Computed values

r²SCAN predicts that the (100) face of GaCoFeTa [F-43m, No. 216] (FeCo-terminated, with TaGa beneath and, on the other side, TaGa-terminated, with FeCo beneath) has a mean surface excess energy per unit area of 2.74 J/m2 and a mean surface stress (fxx + fyy)/2 (tension positive) of 4.5 N/m. r²SCAN gives the (11-22) face of SnPtSc [P-62c, No. 190] (Pt-terminated, with Sn beneath and, on the other side, Pt-terminated, with ScPt beneath) a mean surface excess energy per unit area of 1.15 J/m2 and a mean surface stress (fxx + fyy)/2 (tension positive) of 1.7 N/m. r²SCAN predicts that the (100) surface of Ti8CN7 [Fm-3m] (ending in Ti4CN3 over Ti4N4 and, on the other side, ending in Ti4N4 over Ti4CN3) has a mean surface excess energy per unit area of 1.50 J/m2 and a mean surface stress (fxx + fyy)/2 (tension positive) of 3.9 N/m. r²SCAN predicts that the (011) surface of Li2BeSiO4 [Pc] (ending in half a plane of Li over LiO and, on the other side, ending in half a plane of Li over O) has a mean surface excess energy per unit area of 1.00 J/m2, an energy of occupied surface states above the valence band maximum of 0.47 eV, an energy separation of unfilled surface states below the conduction-band bottom of 1.21 eV and a mean surface stress (fxx + fyy)/2 (tension positive) of -0.4 N/m. r²SCAN gives the (100) face of Cu4NiSc5 [P4/mmm, No. 123] (terminated by 5 Sc, with NiCu4 beneath and, on the other side, NiCu4-terminated, with 5 Sc beneath) a mean surface excess energy per unit area of 1.75 J/m2 and a mean surface stress (fxx + fyy)/2 (tension positive) of 1.0 N/m. r²SCAN predicts that the (110) surface of GaAl3N4 [P-43m] (ending in GaAlN2 over Al2N2 and, on the other side, ending in Al2N2 over GaAlN2) has a mean surface excess energy per unit area of 2.40 J/m2, an energy of occupied surface states above the valence band maximum of 0.55 eV, an energy separation of unfilled surface states below the conduction-band bottom of 0.57 eV and a mean surface stress (fxx + fyy)/2 (tension positive) of -0.9 N/m. r²SCAN predicts that the (20-1) surface of Ca2Ag3Au [Cm] (ending in Ag over CaAg and, on the other side, ending in Au over CaAg) has a mean surface excess energy per unit area of 0.76 J/m2 and a mean surface stress (fxx + fyy)/2 (tension positive) of 0.4 N/m. r²SCAN predicts that the (0001) face of V2SnO6 [P-31m, No. 162] (terminated by 3 O, with 2 V beneath and, on the other side, Sn-terminated, with 3 O beneath) has a mean surface excess energy per unit area of 0.74 J/m2 and a mean surface stress (fxx + fyy)/2 (tension positive) of -1.0 N/m.